{"compound": "Ti4Cr", "space_group": "I4/m, No. 87", "method": "DFT (PBEsol)", "remark": "without LO-TO splitting", "highest Γ-point phonon frequency [cm^-1]": 267}
{"compound": "TaAu", "space_group": "P4/mmm, No. 123", "method": "DFT-LDA", "lowest ω_opt(Γ) (< 0 if imaginary) [cm^-1]": 109.5}
{"compound": "HgIn2PbCl4", "space_group": "C2/m, No. 12", "method": "SOGGA", "electron effective mass [m₀]": 0.35}
{"compound": "GaSb2BAs4", "space_group": "P3m1, No. 156", "method": "rev-vdW-DF2", "remark": "without LO-TO splitting", "highest Γ-point phonon frequency [cm^-1]": 536}
{"compound": "MgSbTe2Br", "space_group": "C2/m, No. 12", "method": "DFT (PBEsol)", "formation energy from the elements [eV atom⁻¹]": -0.65}
{"compound": "Ru3Zn2Si", "space_group": "P2/m", "method": "mBEEF", "calculated band-gap energy [eV]": 0.00}
{"compound": "Co3Cu", "space_group": "P4/mmm, No. 123", "method": "EAM (force field)", "K0 [GPa]": 158}
{"compound": "Hf2MoAl3", "space_group": "R-3m", "method": "PET-OMat-S (machine-learned potential)", "V/N [Å³ per atom]": 17.6}
{"compound": "CuZr2", "space_group": "C2/m, No. 12", "system": "under 2.5 GPa pressure", "method": "PET-MAD-S 1.6 (machine-learned potential)", "remark": "without LO-TO splitting", "highest Γ-point phonon frequency [cm^-1]": 236}
{"compound": "ZrSnPt3Se10", "space_group": "P3m1", "system": "at 1.5 GPa", "method": "r²SCAN+D3(BJ)", "remark": "without LO-TO splitting", "highest Γ-point phonon frequency [cm^-1]": 271}
{"compound": "MgAg2SiS4", "space_group": "I-4, No. 82", "method": "DFT (PBEsol)", "calculated band-gap energy [eV]": 1.70}
{"compound": "Na3AgBr3I", "space_group": "Pm-3m, No. 221", "method": "SG4", "K0 [GPa]": 24}
{"compound": "YCd2SbO6", "space_group": "R3, No. 146", "system": "using the YCd2AsO6 cell parameters", "method": "TASK", "calculated Eg^dir [eV]": 3.913}
{"compound": "MgZn4S4Se", "space_group": "R3m, No. 160", "method": "PET-OMAD-S (machine-learned potential)", "formation energy from the elements [eV atom⁻¹]": -0.88}
{"compound": "CaTiPt2Sn", "space_group": "I-4m2, No. 119", "method": "hybrid DFT (HSE06)", "near-Fermi-level density of states (DOS, window half-width ≈ 0.2 eV) [states/eV per atom]": 0.573}
{"compound": "SbScSeSTe", "space_group": "Cm, No. 8", "method": "rVV10", "remark": "doubtful", "orientationally averaged effective hole mass (harmonic average) [m₀]": 0.435}